Simulation summary

[r²SCAN] initially bare amorphous HfO2, then with 5.0 HBr per nm² added, recoil ejection of H2O from the surface, 1.19 nm² cell, 0 K, initial velocity along the outward normal given to the whole H2O unit, which is anchored by 1 O-Hf bond and whose O sits 3.60 Å below the top atom (remark: a learned potential made the glass; on a coarse k-mesh that may miss the band edges): calculated initial band gap of the slab (before the kick) = 3.88 eV
[r²SCAN] F-substituted Si(100)-(2×1):OH,H (0.8 F/nm² replacing OH, originally one OH and one H per dimer with every OH on the same side of the row), recoil ejection of SiF from the surface, COM kick to SiF along the outward normal, 3 Si-Si bonds to slab, group's Si at depth 2.11 Å from topmost atom, A_cell = 1.18 nm², T = 0 K (remark: on a coarse k-mesh that may miss the band edges): calculated initial band gap of the slab (before the kick) = 1.58 eV